Simulation summary

We ran transition-state theory on r2SCAN+rVV10 on Mo(CO)6 adsorbed on a full inhibitor layer of isopropanol (bound by iPrOH → C3H7O* + ½ H2; 3.9 per nm²), less one molecule per cell, on bare Mo(110) (1.54 nm² cell, gas at 10 Pa) (remark: not checked against measurements; with estimated vibrations) and found that its log10 of the fractional coverage of physisorbed or chemisorbed intact molecules in equilibrium with the gas at 250 °C, not counting reactions is -10.2.
When the reaction CoCp(CO)2* + H* → Co(CO)2* + CpH* on Co/Si-terminated CoSi2(110) is calculated with harmonic transition-state theory on r2SCAN+rVV10//rev-vdW-DF2 (remark: the same calculation in rev-vdW-DF2 missed its lab check on barriers; the saddle is only one stage's, and another may be higher; DFT didn't follow the whole path), the log10 of the forward rate constant in site⁻¹ s⁻¹ at 200 °C and unit coverages is 4.1, the log10 of the forward rate constant in site⁻¹ s⁻¹ at 300 °C and unit coverages is 5.8, the log10 of the forward rate constant in site⁻¹ s⁻¹ at 400 °C and unit coverages is 7.0 and the log10 of the reverse reaction rate per site in s⁻¹ at unit coverages and 300 °C is -0.5.
When an O atom (bonded to 1 Ga and 2 Zn; 3.46 Å from the defect) at an O vacancy holding one H (charge +1; as H on metal; the missing O was bonded to 1 In, 1 Ga and 1 Zn; nearest metals Zn at 1.9 Å, Ga at 2.0 Å, In at 2.2 Å, Ga at 2.6 Å and Ga at 2.9 Å) in amorphous InGaZnO4 is calculated with HSE06 on r2SCAN geometries (remark: such values missed their lab check; a learned potential made the glass; the sign means little, as η is near 1), the C_Q(¹⁷O) is 3.68 MHz.
When the decomposition of adsorbed SiN(C(CH₃)(NCH₃))(CH₃) to adsorbed Me-amd and an adsorbed silicon atom on Ru(0001) (Me-amd: N,N'-dimethylacetamidinate) is calculated with r2SCAN+rVV10//rev-vdW-DF2 (remark: not checked against measurements), the ΔE_rxn (species adsorbed separately) is -0.23 eV.
We ran r2SCAN+rVV10 on a surface O atom (bonded to H and 2 Zn; donating an H bond to O; 0.1 Å above the adsorbate-free surface's top heavy atom) beside the adsorbed product of the step O-H* + Hf(NMe2)4 → O-Hf(NMe2)3* + HNMe2 on hydroxylated wurtzite ZnO(0001), with 5.6 bridging OH per nm² (coverage 0.92 per nm²) (remark: the slab has an unscreened polarization field; the product may have lower forms) and found that its internuclear distance of the oxygen-hydrogen bond is 0.98 angstrom, its minimum O–Zn bond length is 2.03 angstrom, its largest bond length d(O–Zn) is 2.05 angstrom and its H···A contact length of the donated hydrogen bond (A = O) is 1.97 angstrom.
We ran PBE0-D3(BJ)//ωB97X-D3(BJ) on the gas-phase dissociative ionization e⁻ + MoO(OMe)2 → Mo(OMe)2 + O⁺ + 2 e⁻ (remark: not checked against measurements; a ground state's spin is unsure) and found that its thermodynamic threshold (T = 0 K) is 20.57 eV.
We ran ωB97X-D3(BJ) on the first-order saddle point on the gas-phase potential energy surface for MoF₆ + SiH(NH₂)₃ → MoHF₅ + SiF(NH₂)₃ (singlet path; second reactant: a molecular model of a hydride on nitride; surface modeled: silicon nitride) and found that its magnitude of ν_imag is 126 cm-1, its Mo–Si distance for the extra bond between the two reactants is 3.11 angstrom, its Mo-Si MBO (additional reactant–reactant bond) is 0.23 and its total Hirshfeld charge of the reactant 1 fragment is -0.22 e.
We ran HSE06 on a Ge dangling bond (backed by two Si and one Ge) with added H near the interface of SiO2 on relaxed Si0.5Ge0.5(001) (1.4 Å into the Si0.5Ge0.5 from interface 1) (remark: one site in one model; a lower structure may be missing; this method missed its lab check) and found that its energy change upon passivation, with atoms supplied by or released as H₂ molecules and the Fermi energy at the center of the Si₀.₅Ge₀.₅ bandgap (negative when exothermic) is -0.78 eV.
We ran r2SCAN+rVV10 on a free-standing (-101) film of 16 cation layers cut from monoclinic (P21/c) ZrO2 (bare) (remark: not checked against measurements) and found that its layer-resolved ECoN averaged over both slab faces, cation layer 1 from the surface is 4.8, its layer-resolved ECoN averaged over both slab faces, cation layer 2 from the surface is 6.8, its layer-resolved ECoN averaged over both slab faces, cation layer 3 from the surface is 6.9, its layer-resolved ECoN averaged over both slab faces, cation layer 4 from the surface is 6.8, its layer-resolved ECoN averaged over both slab faces, cation layer 5 from the surface is 6.8 and its layer-resolved ECoN averaged over both slab faces, cation layer 6 from the surface is 6.7.
We ran r2SCAN+rVV10 on the etch reaction ScF3(s) + Hacac(g) → ScF2(acac)(g) + HF(g) of ScF₃ (bulk) (Pm-3m) and found that its overall reaction energy per atom removed is 2.86 eV.
We ran a collision-limit estimate on ωB97M-V//PBE0-D3(BJ) on the gas-phase reaction IrCp(CO)(NH3) → IrCp(NH3) + CO (remark: not checked against measurements) and found that its log10 of an upper bound on the high-pressure rate constant in s⁻¹ at 200 °C is -9.4, its log10 of an upper bound on the high-pressure rate constant in s⁻¹ at 300 °C is -4.5 and its log10 of an upper bound on the high-pressure rate constant in s⁻¹ at 400 °C is -1.0.
When a Si atom (bonded to H and 3 C) of intact adsorbed SiHMe3 on p(2×2) asymmetric-dimer reconstruction of clean Si(100) (surface coverage 0.85 nm⁻²) is calculated with PBEsol ΔSCF on r2SCAN+rVV10 geometries (remark: not checked against measurements; less sure, as electrons probably drifted into a level that the hole pulls down), the core-level Si 2p3/2 binding-energy shift (relative to Si bonded to H and 3 C in gaseous SiHMe3) is -0.13 eV.
When gaseous La(SiH3)3 (name: tris(silyl)lanthanum) is calculated with r2SCAN-D4//ωB97X-D3(BJ) (remark: not checked against measurements), the vertical ionization energy is 7.72 eV, the adiabatic ionization potential with rearrangement of the cation is 5.71 eV, the electron affinity at the fixed neutral geometry is 1.53 eV, the adiabatic electron affinity is 1.75 eV and the vertical detachment energy of the anion is 1.78 eV.
When the gas-phase ion-pair formation e⁻ + InMe(vinyl) → In(vinyl)⁺ + CH3⁻ + e⁻ is calculated with B2GP-PLYP-D3(BJ)//ωB97X-D3(BJ) (remark: not checked against measurements), the thermodynamic threshold (T = 0 K) is 8.49 eV.
We ran r2SCAN on PBEsol geometries on atomic site-swapping disorder in tetragonal Pt₂Si (I4/mmm) (LRO parameter 0.75, ordered = 1, random = 0) (remark: even the perfect host changes shape in PBEsol, so it may not keep this structure; the lattice partly rebuilt itself on relaxing; a cell changed shape, which a film might not allow) and found that its approximate relative contribution of silicon to the PDOS at E_F is 9 % and its approximate relative contribution of platinum to the PDOS at E_F is 91 %.
When the reaction Si-C + HF → Si-F + H-C of one molecule with one Si-C bond in amorphous SiBCN with 8 at.% H (Si₂₈B₂₄N₅₄C₈H₁₀ model) (at the bond site of the lowest-energy saddle point identified) is calculated with rev-vdW-DF2 on r2SCAN+rVV10 geometries (remark: barely checked against measurements; the glass is a bond-switching model; this glass's gap and easiest reactions may be those of defects; probably about 0.2 eV too low, to judge by coupled cluster on molecules; the molecule may have easier ways to react; the attacked bond doesn't fully break), the transition-state energy above the molecule's lowest state beside the bond is 0.13 eV.
When a Siᵢ center in monoclinic ordered Hf₀.₅Zr₀.₅O₂ (P2₁) (ordered alloy) is calculated with HSE06 (remark: a lower state may be missing; the host's gap may be too narrow; this method missed its lab check), the (+4/+2) defect level above the top of the valence band is 4.03 eV, the (+4/+2) defect level below the bottom of the conduction band is 1.71 eV, the (+2/0) defect level above the top of the valence band is 4.32 eV, the (+2/0) defect level below the bottom of the conduction band is 1.43 eV, the (0/-2) defect level above the top of the valence band is 4.90 eV and the (0/-2) defect level below the bottom of the conduction band is 0.85 eV.
We ran TASK on r2SCAN geometries on the extrinsic-type stacking fault on the (0001) plane of hexagonal InAs (P6₃mc) (periodic images 53 Å apart) (remark: not checked against measurements; a shift away from the gap comes only from the repetition) and found that its calculated narrowing of the energy gap E_g is 0.017 eV, its valence band maximum relative to that of the perfect crystal is -0.005 eV and its CBM shift relative to the perfect crystal is -0.022 eV.
When bond scission in adsorbed SiHF₃ yielding SiHF₂* + F* on the Ni/Si termination of NiSi(010) (Miller indices for b < a < c) is calculated with r2SCAN+rVV10//rev-vdW-DF2 (remark: not checked against measurements), the ΔE_rxn (species adsorbed separately) is -0.69 eV.
When the gas-phase dissociative electron attachment e⁻ + ZnEt(OEt) → Zn(OEt) + C2H5⁻ is calculated with ωB97M-V//ωB97X-D3(BJ) (remark: not checked against measurements), the thermodynamic threshold (T = 0 K) is 3.22 eV.
When the gas-phase dissociative ionization e⁻ + iPrCp → C5H4 (SMILES [C]1C=CC=C1) + iPr⁺ + 2 e⁻ (parent molecule: isopropylcyclopentadienyl radical) is calculated with r2SCAN-D4//ωB97X-D3(BJ) (remark: not checked against measurements), the thermodynamic threshold (T = 0 K) is 11.41 eV.
When oxygen vacancy in 3:1:1 amorphous In-Ga-Zn oxide (In:Ga:Zn cation ratio) (E_F = E_CBM, μ = ½E(O₂)) is calculated with r2SCAN (remark: a learned potential made the glass; not checked against measurements; some of its traps are shallow in r2SCAN, and may ionise in a larger cell), the σ of the defect formation energy E^f over all sampled sites for q = 0 is 0.42 eV.
When the gas-phase reaction BiH2(OiPr) → BiH + iPrOH is calculated with ωB97M-V//PBE0-D3(BJ) (remark: not checked against measurements; the products need a change of spin), the one-step enthalpy of the transition state relative to the reactants at 298 K is 149.6 kJ mol⁻¹, the Gibbs free energy of activation at 298 K and 1 bar (one step) is 151 kJ mol⁻¹, the Gibbs free energy of activation at 500 K and 1 bar (one step) is 151 kJ mol⁻¹ and the Gibbs free energy of activation at 700 K and 1 bar (one step) is 152 kJ mol⁻¹.
When tetrakis(dimethylamido)hafnium adsorbed on a full inhibitor layer of trichloro(propyl)silane (bound by Si(nPr)Cl3 → SiC3H7Cl2* + Cl*; 2.0 per nm²), less one molecule per cell, on clean (111) facet of Cu (1.48 nm² supercell) is calculated with transition-state theory on optB88-vdW//r2SCAN+rVV10 (remark: not checked against measurements; with estimated vibrations), the activation energy for molecular desorption from the Arrhenius equation at 250 °C is 1.43 eV, the log10[k_des,mol (s⁻¹)] at 150 °C is 2.1, the log10[k_des,mol (s⁻¹)] at 250 °C is 5.3 and the log10[k_des,mol (s⁻¹)] at 350 °C is 7.5.
When an In atom (with a share of the trapped electrons; neighbours O at 2.16, 2.17, 2.19, 2.20 and 2.61 Å; nearest metal In at 2.96 Å; 3.96 Å from the defect) at an O vacancy holding one H (charge -1; as H on metal; the missing O was bonded to 1 In, 1 Ga and 2 Zn; nearest metals Zn at 1.9 Å, Zn at 1.9 Å, In at 2.5 Å, Ga at 2.9 Å and In at 3.4 Å) in amorphous In-Ga-Zn-O (In:Ga:Zn = 1:1:2) is calculated with r2SCAN (remark: a learned potential made the glass; it may ionize in a larger cell; metals trap two of the electrons, and in HSE06 such forms are almost never as stable as charge +1; includes a lasting rearrangement of the glass), the increase in s-electron count within the atomic sphere relative to the same atom without the defect is 0.05.
When an O atom (of a hydroxyl; neighbours Zn at 1.97 Å (which has 4 O), Zn at 2.06 Å (4 O), Zn at 2.46 Å (5 O); H at 1.024 Å; 1.02 Å from the defect) at interstitial H (charge +1; as a hydroxyl; nearest metals Zn at 2.2 Å, Zn at 2.3 Å, In at 2.4 Å, Zn at 2.8 Å and In at 2.9 Å) in indium zinc oxide (amorphous, 1 In per 1 Zn) (1 eV broadening, energies calibrated against the measured ZnO peak) is calculated with r2SCAN with half a core hole (remark: such values missed their lab check; a learned potential made the glass), the photon energy at which the O K-edge absorption cross section first reaches 0.25 Mb is 533.01 eV, the E_centroid (O K-edge XAS, 528–548 eV) is 539.99 eV, the E_peak (O K-edge XAS, peak 1 of 2) is 536.5 eV and the hν at the 2nd of 2 O K-edge absorption maxima is 541.3 eV.
We ran HSE06-D3(BJ)//r2SCAN+rVV10 with a CCSD(T) cluster correction on the etch step (*N)2(*NH)SiBr + HF(g) → (*N)2(*NH)SiF + HBr(g) (HF replacing Br) on β-Si₃N₄(0001) slab capped with 6.0 NH₂/nm² and 6.0 NH/nm² (1.50 nm² surface cell) (remark: not checked against measurements) and found that its reactant adsorption energy (negative if bound) is -0.68 eV, its ΔE_rxn with reactants and products at infinite separation is -0.52 eV, its energy of the adsorbed products relative to the separated reactants is -0.89 eV and its energy required to desorb the volatile reaction product is 0.36 eV.
We ran PBE0-D3(BJ) on the gas-phase reaction NH3 → NH2 + H (remark: not checked against measurements) and found that its bond dissociation energy at 298 K (as an enthalpy) is 435.4 kJ mol⁻¹ and its reaction entropy ΔS_r (298 K, 1 bar) is 117 J/(mol K).
When a Ta(Si) center in zinc-blende Si₀.₅Ge₀.₅ (an ordered alloy, charge +1, atom: Ge with 4 Si at 2.39 to 2.45 Å and 1 Ta at 3.00 Å, 3.0 Å from the defect) is calculated with r2SCAN ΔSCF (remark: such values missed their lab check; one k-point can split like atoms by about 0.3 eV), the Ge 2p XPS chemical shift relative to the defect-free host is 0.49 eV, the initial-state Ge 2p binding-energy shift with respect to the pristine crystal is 0.56 eV and the final-state contribution to the Ge 2p core-level shift relative to the perfect crystal is -0.07 eV.
We ran rev-vdW-DF2//r2SCAN+rVV10 on the reaction HfI3* + F* → Hf vacancy + HfFI3(g) at a top Hf atom (originally bonded to 5 F and 1 O) on amorphous HfO₂ with 6.7×10¹⁴ F atoms/cm² (1.19 nm² surface cell) (remark: not checked against measurements; a state may be metastable; one patch of a glass that a learned potential made; the surface is metastable, as it has a lower form) and found that its desorption energy (E_des) of the etch product is 3.18 eV.
We ran transition-state theory on PBEsol with r2SCAN+rVV10's prefactor on a single Ir adatom on Cu_1ML/Ir(111) (pseudomorphic) (remark: not checked against measurements; the added element's arrangement is assumed; the prefactor is assumed, and may be tenfold off; only a scale, as the barrier is under 3 kT) and found that its single-path rate of place exchange between adatom and surface atom at 400 °C is 1.5e+11 s⁻¹.
We ran HSE06 on a C atom (bonded to 1 C at 1.29 Å and 3 Si at 1.95 to 2.04 Å; bonded to the added C; 3.4 Å into the 4H-SiC from the interface at the C face (000-1) of 4H-SiC) at interstitial C (charge +2; 2.3 Å into the 4H-SiC from the interface at the C face (000-1) of 4H-SiC) in a stack of 4H-SiC/SiO₂ heterostructure formed on the polar faces (remark: one small model of the interface) and found that its IAO-derived net atomic charge q(C) in the ground state is -0.60 e.